HSE06 hybrid DFT run on HfZrO4 in Pc, Al on Hf's site next to Ti on Hf's site, an ordered alloy, in its lowest form at each charge (remark: the pair may not be bound; not checked against measurements) finished: E(-2/-3) - E_VBM = 5.23 eV, pressure coefficient of the energy separation from the VBM up to the (-2/-3) level = 21 meV/GPa, pressure coefficient of the energy separation from the (-2/-3) level up to the CBM = -10 meV/GPa
DD-r²SCAN run on gallium nitride (GaN), substitutional tin impurity at the gallium site next to a nitrogen vacancy, ground-state structure at each charge state q (remark: not checked against measurements) finished: E(+2/+1) - E_VBM = 2.71 eV, pressure coefficient of the energy separation from the VBM up to the (+2/+1) level = -12 meV/GPa, pressure coefficient of the energy separation from the (+2/+1) level up to the CBM = 50 meV/GPa
HSE06 hybrid DFT run on magnesium aluminate spinel in Fd-3m, No. 227, substitutional tungsten impurity at the magnesium site (remark: spin-orbit coupling matters here, and is left out; less sure for a partly filled d or f shell; the host's gap may be too narrow) finished: E(+1/0) - E_VBM = 5.42 eV, E_CBM - E(+1/0) = 1.76 eV, E(0/-2) - E_VBM = 6.43 eV, E_CBM - E(0/-2) = 0.75 eV
HSE06 hybrid DFT run on m-hafnia, nickel in an interstitial position, ground-state structure at each charge state q (remark: not checked against measurements) finished: E(+1/0) - E_VBM = 4.58 eV, pressure coefficient of the energy separation from the VBM up to the (+1/0) level = -8 meV/GPa, pressure coefficient of the energy separation from the (+1/0) level up to the CBM = 9 meV/GPa
HSE06 hybrid DFT run on tungsten(VI) oxide (WO3) in P2_1/c, No. 14, nickel in an interstitial position (remark: a lower state may be missing; less sure for a partly filled d or f shell; the host's gap is unsure; this method missed its lab check) finished: E(+3/+2) - E_VBM = 1.32 eV, E_CBM - E(+3/+2) = 1.85 eV
r2SCAN meta-GGA run on an extra Au atom in amorphous SiO2, mean over cells' lowest sites (remark: not checked against measurements; a learned potential made the glass) finished: E(+1/0) - E_VBM = 3.23 eV, E(0/-1) - E_VBM = 3.93 eV
G₀W₀@r²SCAN + r²SCAN relaxation energies run on alpha-gallium(III) oxide, argon in an interstitial position (remark: the carriers may be the host's own; a lower state may be missing; the guest may have taken a host atom's site; an unsure finite-size correction; the host's gap may be too narrow; the carriers probably lie mostly on the host's atoms; not converged with the cell's size; not checked against measurements) finished: E(+4/+3) - E_VBM = 1.37 eV
HSE06 hybrid DFT run on monoclinic ZrO2 in P21/c, Ni on Zr's site, net spin 2 μB at charge +2 and 1 μB at charge +1, in a metastable form at charge +1 (remark: the same atoms are lower as another defect; the host itself traps this carrier about as well) finished: E(+2/+1) - E_VBM = 0.49 eV, E_CBM - E(+2/+1) = 4.80 eV